Simulation summary

DFT (r2SCAN) gives Al3 N3 Ti2 V4 (C2/c) an avg. Bader charge (Ti) of 1.40 e, an avg. Bader charge (V) of 0.92 e, an avg. Bader charge (Al) of -0.42 e and an avg. Bader charge (N) of -1.75 e.
r²SCAN+rVV10 predicts that Ba1 La1 Ni2 Sb2 (P-3m1) has an average Bader volume per Ba atom of 28.0 Å³, an average Bader volume per La atom of 22.4 Å³, an average Bader volume per Ni atom of 19.3 Å³ and an average Bader volume per Sb atom of 32.2 Å³.
r²SCAN+rVV10 predicts that Ba1 S1 Se1 (Cccm) has a computed smallest direct gap of 1.25 eV.
DFT (r2SCAN) predicts that Na2 Nd1 S4 Sm1 (P2/m) has a conduction-band effective mass of 0.58 m_e.
DFT (r2SCAN) gives LaMgPt2Si2 (P-3m1) a DOS(EF) (with SOC) of 0.45 per eV per atom and a SOC-corrected cohesive energy of 5.20 eV atom⁻¹.
DFT (r2SCAN) predicts that Co1 Cr1 Hf1 (Imma) has a Re(ε) at 633 nm of 4.7 and an imaginary part of the dielectric function at 633 nm of 27.
r²SCAN+rVV10 predicts that C14H17N3O4 (P-1) has an avg. Bader charge (C) of 0.29 e, an avg. Bader charge (H) of 0.23 e, an avg. Bader charge (O) of -1.23 e and an avg. Bader charge (N) of -1.00 e.
DFT (r2SCAN) gives Nb2 Ru2 Y1 (I4/mmm) an unscreened Drude ħω_p of 3.65 eV, a lowest principal unscreened plasma frequency of 3.52 eV, a lowest-energy plasmon of 13.53 eV, a solar absorptivity of the opaque material of 47 %, a visible transmittance T_vis at a film thickness of 10 nm of 24 % and a spectral width of the hyperbolic regime of 0.00 eV.
DFT (r2SCAN) predicts that Mg3 Pt2 Zn4 (P-3m1) has a position of the reflectivity dip of 510 nm and a R at the reflectance dip of 38 %.
DFT (r2SCAN) gives Ca5Sn2 (Cccm) a minimum calcium–tin bond distance d_min of 3.14 Å.
DFT (r2SCAN) predicts that F7 Sn1 Tl1 (P21/c) has a stiffness coefficient c11 of 86.0 GPa, a stiffness coefficient c12 of 23.2 GPa, a stiffness coefficient c13 of 42.7 GPa, a stiffness coefficient c22 of 67.0 GPa, a stiffness coefficient c23 of 43.1 GPa and a stiffness coefficient c33 of 113 GPa.
r²SCAN+rVV10 predicts that Sb-121 Mossbauer data on Ca4 S2 Sb1 (Cmcm) has a Sb isomer shift relative to InSb of 1.48 mm/s, an e²qQ for Sb of 6.61 mm/s, a principal component of the electric field gradient at the antimony site of -15.1 ×10²¹ V/m² and an antimony electric field gradient (EFG) asymmetry parameter of 0.47.
DFT (r2SCAN) predicts that In6 Ir5 (Immm) has a σ_abs/V for a small spherical nanoparticle in water at λ = 400–700 nm of 19 μm²/μm³ and a σ_abs/V for a small spherical nanoparticle in water at λ = 700–1350 nm of 5.2 μm²/μm³.
r²SCAN+rVV10 gives S2 Se4 W3 (P-6m2) an electron DOS effective mass of 1.1 m_e, a conduction band effective density of states Nc at 300 K of 3e+19 cm⁻³, an energy difference between the first and second conduction bands of 0.97 eV, an effective mass (holes) of 0.88 m_e, a valence-band density-of-states effective mass of 0.84 m_e and an effective DOS Nv (T = 300 K) of 1.9e+19 cm⁻³.
DFT (r2SCAN) predicts that Au1 Be3 Rh2 (P4/mmm) has a Re(ε) at 633 nm of -1.7 and an imaginary part of the dielectric function at 633 nm of 18.
DFT (r2SCAN) predicts that TiP2S6 (Fdd2) has an avg. Bader charge (Ti) of 1.88 e, an avg. Bader charge (P) of 1.36 e and an avg. Bader charge (S) of -0.77 e.
DFT (r2SCAN) predicts that Eu2 S4 Si1 (P21/m) has a stiffness coefficient c11 of 76.1 GPa, a stiffness coefficient c12 of 20.9 GPa, a stiffness coefficient c13 of 31.5 GPa, a stiffness coefficient c22 of 64.6 GPa, a stiffness coefficient c23 of 19.2 GPa and a stiffness coefficient c33 of 78.5 GPa.
DFT (r2SCAN) predicts that CuMo3O10·H2O (Pnma) has a hole effective mass along the a axis of 1.3 m_e and an effective mass of holes in the b direction of 2.8 m_e.
r²SCAN+rVV10 predicts that Bi6 Pt1 Rh1 (C2/m) has a V/N of 29 Å³/atom.
r²SCAN with spin–orbit coupling gives Hf1 O6 Pd1 Sr2 (Fm-3m) a r2SCAN-calculated gap including spin-orbit effects of 1.77 eV.
DFT (r2SCAN) predicts that Au5 Ga1 In2 (P1) has an absorptive part of the interband relative permittivity at 3 eV of 7.8 and an absorptive part of the interband relative permittivity at 5 eV of 4.4.
DFT (r2SCAN) predicts that Ba1 Ga3 Ru1 (Pm-3m) has an absorptive part of the interband relative permittivity at 0.5 eV of 0.98, an absorptive part of the interband relative permittivity at 0.75 eV of 4.3, an absorptive part of the interband relative permittivity at 1 eV of 8.6, an absorptive part of the interband relative permittivity at 1.25 eV of 11, an absorptive part of the interband relative permittivity at 1.5 eV of 10 and an absorptive part of the interband relative permittivity at 2 eV of 14.
r²SCAN+rVV10 gives MgHgZn2Se4 (I-42m) an average Bader volume per Mg atom of 6.7 Å³, an average Bader volume per Hg atom of 26.4 Å³, an average Bader volume per Zn atom of 14.8 Å³ and an average Bader volume per Se atom of 33.9 Å³.
DFT (r2SCAN) gives RhPt2Zn5 (I4/mmm) a computed band gap of 0.0 eV.